Q: What does HSE06+D3(BJ)//r2SCAN+rVV10 give for Bi6/H-Si(111), with one H on every top Si atom (lowest form found, unreacted with the surface) (remark: the same calculation in r2SCAN+rVV10 missed its lab check; rests on an intact structure that is metastable against reacting with the surface)?
A: The island binding energy per atom with respect to well-separated adatoms (> 0 if bound) is 1.92 eV.

Task: estimate the ωB97M-V//ωB97X-D3(BJ) result for the ionizing collision of an electron with a free TaHCl3 molecule producing TaHCl2 + Cl⁺ + 2e (remark: not checked against measurements).
Answer: thermodynamic threshold energy at 0 K 17.58 eV

Q: What does r2SCAN+rVV10 + spin-orbit coupling give for single-layer h-BN (no substrate) with Ge_B next to V_N (remark: such values missed their lab check)?
A: The double donor level (2+/1+) above Ev is -1.57 eV, the (+2/+1) charge transition level relative to the vacuum level is -7.61 eV, the donor level (1+/0) above Ev is 0.35 eV, the (+1/0) charge transition level relative to the vacuum level is -5.69 eV, the acceptor level (0/1-) above Ev is 4.25 eV and the (0/-1) charge transition level relative to the vacuum level is -1.79 eV.

Task: estimate the ωB97M-V//ωB97X-D3(BJ) result for gaseous RhMeF2⁺ (quartet, cation of: difluoro(methyl)rhodium) (remark: the doublet is spin-contaminated, so the true gap may differ much).
Answer: doublet–quartet electronic energy gap (ED − EQ) 0.45 eV

Task: estimate the HSE06 on r2SCAN geometries result for W migration by the interstitial mechanism in Nb4N3 in I4/mmm (remark: not checked against measurements; a lower path may be missing; a hybrid on so coarse a k-mesh is unreliable in a metal).
Answer: barrier to migration parallel to the (001) plane 2.64 eV

Task: estimate the HSE06-D3(BJ)//r2SCAN+rVV10 result for the reaction In (adatom) + Si (top layer) → In (top layer) + Si (adatom) (an adatom's exchange into the top layer) on clean Si(001)-2×1, strained by −1.5% in its plane (2.29 nm² cell) (remark: not checked against measurements).
Answer: forward activation energy 1.98 eV and reverse activation barrier Ea(rev) 0.91 eV

Q: What does HSE06 on r2SCAN geometries give for an O atom (bonded to 1 In and 2 Zn at 1.91 to 2.08 Å) in amorphous InGaZnO4 of low density (4.75 g/cm³) (defect-free, quenched sample 8) (remark: such values missed their lab check; a learned potential made the glass)?
A: The C_Q(¹⁷O) is 6.21 MHz.

Task: estimate the GGA-PBEsol result for rutile TiO2 ((100) film strained 50% of the way to the lattice of RuO2, space group Pnn2, the ideal rutile cell's axes) (remark: the same calculation in PBEsol on the r2SCAN+rVV10 structure missed its lab check).
Answer: electronic contribution to the permittivity along a 7.42, electronic dielectric constant ε∞ along b 7.33 and cc component of the high-frequency dielectric tensor ε∞ 8.26

Q: What does PBE0-D3(BJ)//ωB97X-D3(BJ) give for the gas-phase dissociative electron attachment e⁻ + ZrCl3(OMe) → ZrCl2(OMe) + Cl⁻ (remark: not checked against measurements)?
A: The thermodynamic threshold energy at 0 K is 1.44 eV.

Task: estimate the RPBE on r2SCAN geometries result for Ir on Cu's site at the intrinsic stacking fault on (111) in Cu in Fm-3m (remark: not checked against measurements).
Answer: segregation energy at the site closest to the fault plane (negative = bound) 0.023 eV and segregation energy at the lowest-energy site near the fault (negative = bound) -0.010 eV

Q: What does RPBE-D3//r2SCAN+rVV10 give for AlCl3 adsorbed on fluorinated anatase TiO2(101), with 5.2 terminal F and 5.2 bridging F per nm² (coverage 0.86 per nm², intact) (remark: not checked against measurements)?
A: The adsorption energy relative to ½ Al2Cl6 is -0.20 eV.

Task: estimate the r2SCAN+rVV10 result for the reaction O-H* + PCl3 → O-PCl2* + HCl on methylated amorphous SiO2 as a model for SiOCH, with 2.8 Si–CH3 nm⁻² and 1.4 OH nm⁻² (1.45 nm² cell) (remark: not checked against measurements; one patch of a glass that a learned potential made; the slab may have a lower form).
Answer: reaction energy before product desorption, relative to the separated reactants -0.54 eV, ΔE, separated reactants → separated products -0.27 eV and energy of desorption of the volatile product 0.28 eV

Task: estimate the RPBE result for He migration by the interstitial mechanism in Mo in Im-3m (path: the lowest for long-range travel) (remark: the same calculation in PBEsol missed its lab check).
Answer: lowest principal component of the activation elastic dipole tensor, transition state minus the orientation average of the ground state (positive if the crystal expands) -1.1 eV, middle eigenvalue of ΔP = P_saddle − ⟨P_ground state⟩, with ⟨ ⟩ the average over orientations (positive for lattice expansion) 1.1 eV and highest principal value of the activation elastic dipole tensor (saddle point minus orientation-averaged ground state, positive for expansion) 1.2 eV

Task: estimate the ωB97M-V/C-PCM//B3LYP-D4 result for the aqueous cleavage of the Si-H bond of Si(SiH3)(PH2)(OH)-H (a cluster model of silicon with phosphorus) by OH⁻ (3 further explicit waters, etchant at 1 mol/L, associative path) (remark: this method missed its lab check; the change with temperature is unreliable).
Answer: log10 of the per-bond transition state theory rate in s⁻¹ at 80 °C in 1 M etchant 4.9

Task: estimate the r2SCAN+rVV10 result for an individual Co adatom on the (0001) face of cobalt (remark: this method missed its lab check on barriers).
Answer: adatom migration barrier for hopping in the most favourable direction 0.067 eV

Task: estimate the ωB97X-D3(BJ) result for gaseous Mg(EtCp) (name: (ethylcyclopentadienyl)magnesium).
Answer: ZPVE 3.838 eV

Task: estimate the GGA-PBEsol result for Al:Hf0.5Zr0.5O2 in the antipolar Pbca phase, 6.25 cation% Al, with compensating V_O on 1.56% of O sites (clamped to the polar phase's (111) plane at +1% biaxial strain, in its own lowest orientation, one quasi-random Hf15Zr15Al2O63 cell) (remark: not checked against measurements).
Answer: smallest pseudocubic lattice constant 5.011 angstrom, middle pseudocubic lattice parameter 5.068 angstrom and pseudocubic long-axis length 5.230 angstrom

Task: estimate the rev-vdW-DF2 result for CH3C(CH)CH2 adsorbate on RuAl(100), Al-terminated.
Answer: net QTAIM charge on the adsorbate -1.61 e, work function shift on adsorption at 1 adsorbate per 1.07 nm² 0.14 eV and largest harmonic frequency of the adsorbed species 3010 1/cm

Q: What does r²SCAN give for an O atom (bonded to 1 In and 3 Zn; 3.24 Å from the defect) at an O vacancy holding one H (charge +1; as H on metal; the missing O was bonded to 1 In, 1 Ga and 1 Zn; nearest metals Ga at 2.0 Å, Zn at 2.3 Å, In at 2.7 Å, Zn at 3.3 Å and Zn at 3.5 Å) in amorphous oxide with a metal composition of In:Ga:Zn = 1:3:6 (remark: such values missed their lab check; a learned potential made the glass; includes a lasting rearrangement of the glass)?
A: The C_Q(¹⁷O) is 2.24 MHz and the EFG tensor asymmetry is 0.76.

Q: What does ωB97M-V//ωB97X-D3(BJ) give for the gas-phase reaction HfCpCl3 + Si(OOH)(OSiH3)3 → Hf(OOSi(OSiH3)3)Cl3 + CpH (second reactant: a molecular model of a hydroperoxide; surface modeled: silica) (remark: not checked against measurements; the new group bends back onto the metal, which a surface may not allow)?
A: The ΔrH(298 K) is -15.2 kJ mol⁻¹, the free enthalpy of reaction ΔrG at 100 °C and 1 bar is 3.8 kJ mol⁻¹, the free enthalpy of reaction ΔrG at 200 °C and 1 bar is 8.3 kJ mol⁻¹, the free enthalpy of reaction ΔrG at 300 °C and 1 bar is 12.7 kJ mol⁻¹ and the free enthalpy of reaction ΔrG at 400 °C and 1 bar is 17.1 kJ mol⁻¹.

Task: estimate the HSE06 result for C on Si's site next to a vacancy of Si in zinc-blende SiGe in F-43m (an ordered alloy, charge +1, spin 1/2, about Cs symmetry, nucleus: Ge with 1 C at 2.08 Å and 3 Si at 2.44 Å, 3.41 Å from the atom with the most spin) (remark: sensitive to the k-mesh; the isotropic part lacks core polarization).
Answer: isotropic hyperfine coupling A_iso of the ⁷³Ge nucleus -9.05 MHz and ⁷³Ge axial hyperfine parameter b (defined by A∥ = a + 2b) -1.42 MHz

Q: What does scalar-relativistic PBE0 give for an isolated Cu⁰–Xe⁰ atom pair (lowest electronic state found, relative to the separate atoms) (remark: not checked against measurements)?
A: The interatomic potential energy U(r) at r = 1.3 Å is 42.99 eV, the interatomic potential energy U(r) at r = 1.4 Å is 28.16 eV, the interatomic potential energy U(r) at r = 1.5 Å is 18.46 eV, the interatomic potential energy U(r) at r = 1.6 Å is 12.05 eV, the interatomic potential energy U(r) at r = 1.8 Å is 5.023 eV and the interatomic potential energy U(r) at r = 2 Å is 2.026 eV.

Task: estimate the DD-PBE0 on HSE06 geometries result for Cu on Hf's site in monoclinic HfO2 in P21/c (charge -2, spin 1/2, about C1 symmetry, nucleus: Hf with 7 O at 1.99 to 2.27 Å, 3.73 Å from the atom with the most spin).
Answer: Voronoi atomic spin population ρ 0.005 electrons

Q: What does r²SCAN give for an O atom (neighbours Ga at 1.84 Å (which has 3 O), Zn at 2.15 Å (4 O), In at 2.40 Å (6 O), In at 2.44 Å (6 O); 2.35 Å from the defect) at an O vacancy (charge +1; the missing O was bonded to 1 In and 3 Ga; nearest metals Ga at 1.6 Å, Ga at 1.8 Å, Ga at 2.3 Å, In at 2.4 Å and Ga at 3.2 Å) in amorphous oxide with a metal composition of In:Ga:Zn = 1:3:2 (remark: not checked against measurements; a learned potential made the glass; this form is never the stable one in HSE06)?
A: The ¹⁷O isotropic hyperfine coupling constant is -46.0 MHz, the smallest-magnitude principal component of the oxygen-17 hyperfine interaction is -29.9 MHz, the intermediate-magnitude principal value of the ¹⁷O hyperfine tensor is -30.3 MHz and the principal ¹⁷O hyperfine coupling constant of largest magnitude is -77.8 MHz.